Within LDA, rubidium sulphide (space group P4₂/mnm, no. 136) is found to have a formation energy from the elements of -1.01 eV per atom. In the lab, Rb2S (Fm-3m) shows a formation enthalpy of -83.2 kcal/mol, or -1.2 eV/atom (298 K).

Ag₃Co₂Ti₃ (space group P6̄2m, no. 189) was studied in LDA (remark: doubtful: it includes the strain energy of another functional's geometry), where its formation energy from the elements equals -0.20 eV per atom.